Calculated properties

Q: What does r2SCAN+D3(BJ) give for thiourea (P2_12_12, no. 18) (P = 0.5 GPa) (remark: doubtful)?
A: The directionally averaged hole effective mass (harmonic mean) is 1.718 m_e.

Q: What does r2SCAN meta-GGA give for NaAlTe2 (I-42d)?
A: The directionally averaged hole effective mass (harmonic mean) is 0.515 m_e, the shear modulus (VRH average) is 7.91 GPa, the Young's modulus (Voigt–Reuss–Hill average) is 21.39 GPa, the elastic constant C11 is 49.04 GPa and the elastic constant C12 is 20.10 GPa.

Task: estimate the r2SCAN meta-GGA result for Ga2Al4Sb3As3 (P3m1, no. 156).
Answer: directionally averaged hole effective mass (harmonic mean) 0.200 m_e, shear modulus (VRH average) 37.71 GPa, Young's modulus (Voigt–Reuss–Hill average) 94.41 GPa, elastic constant C11 118.3 GPa and elastic constant C12 40.50 GPa

Task: estimate the r2SCAN meta-GGA result for Ca3Sc3Sn2TaO14 (P321).
Answer: directionally averaged hole effective mass (harmonic mean) 1.774 m_e

Task: estimate the DFT (PBEsol) result for GaAl2As3 (P3m1, no. 156) (biaxial ε∥ = +2.4%, (0001) plane).
Answer: directionally averaged hole effective mass (harmonic mean) 0.151 m_e, strain energy per atom 12.37 meV per atom and average in-plane normal stress (+ tensile, − compressive) 3.498 GPa

Task: estimate the GAM result for CdZn4SSe4 (I-4m2, no. 119).
Answer: directionally averaged hole effective mass (harmonic mean) 0.277 m_e

Task: estimate the MS1 result for rubidium dibromoiodide (R-3m, no. 166) (uniaxial strain ε = +1.2% along [0001]) (remark: doubtful).
Answer: directionally averaged hole effective mass (harmonic mean) 2.435 m_e

Q: What does rVV10 give for C12H10Cl2ZnN2O4 (P-1, no. 2) (uniaxial strain ε = +3% along [100]) (remark: doubtful)?
A: The directionally averaged hole effective mass (harmonic mean) is 1.911 m_e.

Task: estimate the optB88-vdW result for Al2GeSe (I-42d) (-0.8% biaxial strain in the (001) plane).
Answer: directionally averaged hole effective mass (harmonic mean) 0.532 m_e, strain energy per atom 0.797 meV per atom and average in-plane normal stress (+ tensile, − compressive) -0.654 GPa

Task: estimate the PBEsol+D3(BJ) result for BiAsSe3 (P2_1/m, no. 11).
Answer: directionally averaged hole effective mass (harmonic mean) 0.456 m_e

Q: What does r2SCAN meta-GGA give for manganese niobate (P4_2/mnm, no. 136) (remark: doubtful)?
A: The directionally averaged hole effective mass (harmonic mean) is 1.482 m_e.

Task: estimate the r2SCAN+D3(BJ) result for C2N2S (Cmce, no. 64) (at the lattice parameters of C2N2Se).
Answer: directionally averaged hole effective mass (harmonic mean) 2.200 m_e